Calculated properties

Task: estimate the RPBE ΔSCF on r²SCAN+rVV10 geometries result for a Cl atom (bonded to Al, and to Ru of the surface) of intact adsorbed AlMe2Cl on pristine RuAl (110) facet (coverage 1.00 per nm²) (remark: its lab check passed, but had no case like this; at best metastable, as a reacted form is lower).
Answer: Cl 2p3/2 BE (vs. E<sub>F</sub>, one-point calibration to experiment) 198.77 eV

Q: What does PBE0-D3(BJ)//ωB97X-D3(BJ) give for I atom loss from gaseous SnFI<sub>3</sub> to form SnFI<sub>2</sub> (remark: not checked against measurements)?
A: The bond dissociation energy (BDE) at 0 K is 2.31 eV.

Task: estimate the optB88-vdW//rev-vdW-DF2 result for the reaction Ir(Me-amd)(CO)2* + O* → Ir(Me-amd)(CO)* + CO2* on Ir(111) (Me-amd: N,N'-dimethylacetamidinate) (remark: the same calculation in rev-vdW-DF2 missed its lab check).
Answer: activation barrier from reactants adsorbed at infinite separation 1.44 eV

Task: estimate the HSE06-D3(BJ)//r²SCAN+rVV10 result for the reaction Mo(C6H6)* + H2 → MoH(C6H6·H)* on amorphous Si3N4 with 4.3 NH2 and 4.3 NH per nm², carrying the product of Mo(C6H6)2 → Mo(C6H6)* + C6H6 (1.16 nm² cell) (remark: not checked against measurements; a lower path may exist; its edge-sharing tetrahedra may be unusually reactive; one patch of a glass that a learned potential made; the precursor's own reaction is doubtful; the slab has a lower form).
Answer: E<sub>TS</sub> relative to the separated reactants 0.63 eV

Q: What does DD-RSH-CAM + a hydrogenic model with r²SCAN's band mass give for bromine on the selenium site (Br<sub>Se</sub>) in wurtzite CdSe (space group #186) (remark: spin-orbit coupling matters here, and is left out; this method missed its lab check)?
A: The (+/0) charge transition level above the VBM is 2.09 eV and the (+/0) charge transition level below the CBM is 0.02 eV.

Q: What does r²SCAN ΔSCF give for a Ti atom (bonded to 5 N at 2.05 to 2.16 Å and 1 O at 2.24 Å; bonded to the added O; 2.3 Å into the electrode from the electrode's outer plane that the polarization points towards) at O on N's site (1.1 Å into the electrode from the electrode's outer plane that the polarization points towards) in a stack of orthorhombic Hf0.5Zr0.5O2 between TiN(111) electrodes with 5.6 more O per nm² (remark: atoms' shifts narrowly missed their lab check; one small model of the interface; the oxide has a head-to-head domain wall)?
A: The Ti 2p3/2 BE (vs. E<sub>F</sub>, calibrated to one measured line) is 455.25 eV and the Ti 2p BE shift vs. the mean BE inside the defect-free electrode is 0.10 eV.

Task: estimate the r2SCAN result for the Σ17(410) coincidence site lattice boundary between fcc gold grains tilted symmetrically about [001].
Answer: shortest Au–Au interatomic distance 2.70 Å

Task: estimate the r²SCAN+rVV10 result for wurtzite-structure AlN containing 8.33 at.% strontium and 8.33 at.% titanium relative to total cations (stress-free, one quasi-random Al40Sr4Ti4N48 cell, single domain) (remark: this method missed its lab check).
Answer: d<sub>33</sub> 7.0 pm/V, d<sub>31</sub> -2.8 pm/V, d<sub>15</sub> -3.7 pm/V and piezoelectric strain coefficient d33,f of a laterally clamped film, along c 4.94 pm/V

Task: estimate the r²SCAN+rVV10 result for ZrO<sub>2</sub>:Sc (6.25 cat%) in the monoclinic P21/c phase with compensating V_O on 1.56% of sites (clamped to the polar phase's (111) plane at -1% biaxial strain, in its own lowest orientation, one quasi-random Zr30Sc2O63 cell) (remark: not checked against measurements; the monoclinic phase is strongly distorted).
Answer: pseudocubic short-axis length 5.078 Å, intermediate pseudocubic lattice parameter 5.172 Å and longest edge of the pseudocubic cell 5.358 Å

Q: What does HSE06 give for a zinc interstitial (Zn<sub>i</sub>) in orthorhombic Si<sub>2</sub>ON<sub>2</sub> (space group #36) (remark: a lower state may be missing; this method missed its lab check on levels)?
A: The zero-phonon line for hole capture in charge state 0 is 3.45 eV, the E<sub>rel</sub> (h⁺ capture at q = 0) is 1.11 eV, the avg. phonon energy (h⁺ capture at q = 0) is 67 meV, the lower limit of the Huang-Rhys parameter for hole capture at q = 0 is 16.6, the classical barrier for nonradiative hole capture in charge state 0 is 1.23 eV and the photoluminescence peak energy for radiative recombination of a valence-band hole with the defect in charge state 0 is 2.34 eV.

Task: estimate the r2SCAN result for the CsCl-type RuAl(110) / C11b WSi2(110) junction (listed from the bottom up, matched at 11:8 surface cells, strained by up to 2.1%, each crystal's close-packed rows turned from the last one's by 13°) (remark: an idealized interface).
Answer: area-normalized net Bader charge of the bottom RuAl slab -0.1 e/nm² and Bader-partitioned net charge per unit area of the upper WSi<sub>2</sub> 0.1 e/nm²

Task: estimate the r²SCAN on HSE06 geometries result for a carbon–silicon divacancy (V<sub>C</sub>–V<sub>Si</sub>) in 3C-SiC (space group #216) (3C polytype, charge 0, spin 1, about C3v symmetry, nucleus: C with 4 Si at 1.88 to 1.91 Å, 2.98 Å from the atom with the most spin, mean of 6 alike) (remark: in a test radical the isotropic part was over 25% off the all-electron value).
Answer: carbon-13 contact hyperfine coupling 7.25 MHz and b(¹³C) (where A∥ = a + 2b) 1.72 MHz

Task: estimate the PBEsol result for P42/nmc tetragonal Hf<sub>0.5</sub>Zr<sub>0.5</sub>O<sub>2</sub> containing 18.8% tin on the metal sites (stress-free, one quasi-random Hf13Zr13Sn6O64 cell) (remark: not checked against measurements).
Answer: pseudocubic short-axis length 5.070 Å, intermediate pseudocubic lattice parameter 5.077 Å and longest edge of the pseudocubic cell 5.238 Å

Q: What does PBEsol give for a W vacancy in a stack of amorphous Al2O3 between W(110) electrodes with 6.2 more O per nm² (in the electrode's outer plane at interface 1, at a site bonded to 2 O + 6 W, 8.8×10¹³ per cm²) (remark: one site in one model; includes a wider rearrangement of the stack; not checked against measurements)?
A: The formation energy at the electrode's Fermi level (against bcc W) is 1.37 eV.

Task: estimate the HSE06 result for Sn replacing In, plus added H, near the interface of an amorphous HfO<sub>2</sub> layer on amorphous In<sub>2</sub>O<sub>3</sub> (0.3 Å into the amorphous In2O3 from interface 1) (remark: one site in one model; one charge is only metastable; the glass itself may hold the carrier; this method missed its lab check).
Answer: trap energy E<sub>T</sub> − E<sub>V</sub> for the +1/0 transition, with respect to the a-In<sub>2</sub>O<sub>3</sub> valence band 2.20 eV

Task: estimate the ωB97X-D3(BJ) result for gaseous MoF5⁻ (triplet, anion of: molybdenum pentafluoride).
Answer: zero-point vibrational energy (ZPVE) 0.270 eV, lowest vibrational frequency in the harmonic approximation 137 1/cm and highest harmonic frequency 670 1/cm